Calculated properties

With r2SCAN+rVV10 shifted to the HSE06 gap, we obtain for rhombohedral Na₂TeCl₆ (space group R3̄, #148) a refractive index in the long-wavelength limit of 2.00, a high-frequency dielectric constant ε_∞ of 4.02, an index of refraction at 589 nm of 2.11, a long-wavelength Δn of 0.023, a Δn(589 nm) of 0.019 and a reciprocal dispersive power of 12.
Calculations on triclinic RuSrF₆ (space group P1̄, #2) with r²SCAN yield an effective density of states for holes at T = 300 K of 1.5e+21 cm^-3 and an absolute energy difference between the majority- and minority-spin VBMs of 0.73 eV.
With r2SCAN+rVV10, we obtain for K3SbS3 (space group P213) a compression modulus of 19 GPa.
Calculations on monoclinic BiSrO₂F (space group P2₁/m, #11) with r2SCAN shifted to the HSE06 gap yield a refractive index in the long-wavelength limit of 1.89, a high-frequency dielectric constant ε_∞ of 3.58, an index of refraction at 589 nm of 1.95, a long-wavelength Δn of 0.106, a Δn(589 nm) of 0.124 and a reciprocal dispersive power of 21.
Calculations on monoclinic Y₆SiSe₅ (space group C2/m, #12) with r²SCAN yield a zz component of the Si electric-field-gradient tensor in its principal axis system of 0.08 ×10²¹ V/m² and a η_Q(Si) of 0.06.
Calculations on orthorhombic BaAs₃F₁₅ (space group P2₁2₁2₁, #19) with r²SCAN yield an effective electron mass in the b direction of 2.2 mₑ, a conduction-band effective mass along c of 3.3 mₑ and an electron effective mass along [100] of 8.7 mₑ.
With r²SCAN, we obtain for monoclinic PdSrGe (space group P2₁/c, #14) a zz component of the Sr electric-field-gradient tensor in its principal axis system of 1.93 ×10²¹ V/m², a η_Q(Sr) of 0.96, an absolute value of eQV_zz/h at the strontium nucleus of 14.2 MHz, a highest-frequency Sr NQR line of 2.19 MHz, a zz component of the Pd electric-field-gradient tensor in its principal axis system of 10.2 ×10²¹ V/m² and a η_Q(Pd) of 0.37.
With r²SCAN, we obtain for Ti3In2Al (space group P4/mmm) a theoretical band gap of 0.0 eV.
With r²SCAN, we obtain for Y2AgAu3Ga4 (space group P-4m2) a plasma energy of 5.49 eV, a Fermi velocity v_F (rms) of 7.36 ×10⁵ m/s, an electrical resistivity times electron MFP of 12.6 ×10⁻¹⁶ Ω m², a minimum plasma frequency of 5.08 eV, a highest plasma frequency ω_p in any direction of 5.69 eV and a ρλ along the most favorable axis of 11.5 ×10⁻¹⁶ Ω m².
Calculations on tetragonal Ga₄Ir₅Ni (space group P4/mmm, #123) with r²SCAN yield a reflectance at 450 nm of 51 %, a reflectance at 550 nm of 53 %, a reflectance at 633 nm of 54 % and a reflectance at 650 nm of 55 %.
With r2SCAN+U, we obtain for orthorhombic CrZnMg₁₄O₁₆ (space group Pmmm, #47) a hull distance of 55 meV/atom and a D_calc of 3.93 g/cc.
With r²SCAN, we obtain for orthorhombic iron tetraboride a D(E_F) of 0.29 per eV per atom.
Calculations on K2NaCo(CN)6 (space group P21/c) with r²SCAN yield a B/G of 2.40, a compressional wave velocity of 4.06 km s⁻¹, a transverse wave speed c_T of 2.10 km s⁻¹, a Debye-averaged speed of sound of 2.35 km s⁻¹, a Debye temperature T_D of 273 K and a minimum lattice contribution to the thermal conductivity of 0.70 W/mK.
Calculations on orthorhombic Ga₄CoBa (space group Pmma, #51) with r²SCAN yield a gallium 4p occupation number per atom of 2.2 and an occupied Ga 4p band center relative to the Fermi level of -3.26 eV.
Calculations on Sc2Au4ZnAl (space group R-3m) with r²SCAN yield a η_Q(Al) of 0.00, an absolute value of eQV_zz/h at the aluminum nucleus of 0.675 MHz and a highest-frequency Al NQR line of 0.202 MHz.
With r2SCAN+rVV10, we obtain for monoclinic Bi₃AsS₃ (space group P2₁/m, #11) an effective electron mass at 2° to the ab-plane normal of 0.42 mₑ and an effective mass of electrons in the plane perpendicular to that direction of 0.13 mₑ.
With r²SCAN, we obtain for monoclinic HfLaBa₂O₆ (space group C2/m, #12) an electronic density of states N(E_F) with SO coupling of 0.62 per eV per atom.
Calculations on tetragonal Au₂Nb₂Ta (space group I4/mmm, #139) with r²SCAN yield a D(E_F) of 0.69 per eV per atom.
With r2SCAN+rVV10, we obtain for tetragonal AgTl₂LiSe₄ (space group I4̄, #82) a DOS effective mass m_d* of the conduction band of 0.077 mₑ, an effective conduction band density of states (300 K) of 5.3e+17 cm^-3, a splitting between the lowest and second-lowest conduction bands of 1.72 eV, a m_h of 0.83 mₑ, a hole DOS effective mass of 2.0 mₑ and an effective density of states for holes at T = 300 K of 7.2e+19 cm^-3.
With r2SCAN+U, we obtain for AgNiRhF6 (space group P42nm) a D_calc of 5.39 g/cc.
With r²SCAN, we obtain for rhombohedral ZnTe₆O₁₃ (space group R3̄, #148) an average Bader volume of Zn of 9.2 Å3, an average Bader volume of Te of 16.5 Å3 and an average Bader volume of O of 13.8 Å3.
Calculations on monoclinic CuLa₂Si (space group P2₁/m, #11) with r²SCAN yield a plasma energy of 2.36 eV, a Fermi velocity v_F (rms) of 2.63 ×10⁵ m/s, an electrical resistivity times electron MFP of 25.0 ×10⁻¹⁶ Ω m², a minimum plasma frequency of 2.13 eV, a highest plasma frequency ω_p in any direction of 2.65 eV and a ρλ along the most favorable axis of 20.0 ×10⁻¹⁶ Ω m².
Calculations on monoclinic InCu₂Mg₂ (space group C2/m, #12) with r²SCAN yield a C11 of 89.9 GPa, a C12 of 47.4 GPa, a C13 of 60.5 GPa, a C22 of 149 GPa, a C23 of 60.6 GPa and a C33 of 103 GPa.
Calculations on AgBi2InS5 (space group Cmc21) with HSE06 yield a theoretical minimum vertical gap between the valence and conduction bands of 1.90 eV, a theoretical band gap with SOC of 1.51 eV and a theoretical spin-orbit-corrected direct band-gap energy of 1.56 eV.